Compound, Symmetry, Case, Theory, DOS within ~0.4 eV of EF [states/eV per atom]
Sr₂Rh₃Zn, R3̄m, "neutral point defect Rh_{Zn}, 24-atom cell", r²SCAN, 0.748
Ca3Pt2Ga4, C2/m, "Co substituting for Pt, 1 in 6", HSE, 0.415
Sr2PbGe2, Cmmm, "neutral Pb vacancy, 30-atom cell", HSE, 0.356
Zr3MoRu2Si3, Cm, "neutral Zr vacancy (site 1 of 2), 27-atom cell", HSE, 0.344
ZrCu₄Al₈, Immm, "neutral point defect V_{Al} (12-fold site), 26-atom cell", HSE, 0.228
Au₁₂CuIn₃, P4/mmm, -, GGA-PBEsol, 0.325
Ca₂LaN₂, R3̄m, -, r2SCAN+D4+SOC, 0.173
ScZr₄Se₈, R3̄m, "neutral point defect V_{Zr} (site 2 of 2), 26-atom cell", r2SCAN+SOC, 0.356
Zr₂TiC₃, I4/mmm, "point defect W_{Ti}, 1 in 5", LDA (VWN), 0.220
Ti2TaNb8, C2/m, -, r2SCAN+D3(BJ)-ATM, 1.408
Sr2AuAg3Al4, P-4m2, "neutral He interstitial, 30-atom cell", TASK, 0.384
Y₆Te₃Se₂, C2/m, "point defect P_{Se}, 1 in 6", r2SCAN+SOC, 0.567